Computed values

r2SCAN predicts that TiNb2C2 in C2/m has a G-modulus of 112 GPa and an elastic modulus (E) of 285 GPa.

r2SCAN predicts that Ag$_3$Ni$_3$TeO$_8$ in C2/m, monoclinic (remark: the magnetic order is undecided) has a maximum magnetic moment on an individual atom of 1.61 μ_B, a saturation magnetization of 0.07 T, a modulus of the electron spin polarization P(E$_F$) of 40 % and a FM stabilisation energy against the most favourable competing order of 0.0 meV per magnetic atom.

r2SCAN predicts that AgFeF$_5$ in C2/c, monoclinic has a formation energy from the elements of -2.06 eV atom⁻¹.

r2SCAN gives Fe$_4$O$_5$ in Cmcm, orthorhombic a calculated energy band gap of 0.00 eV.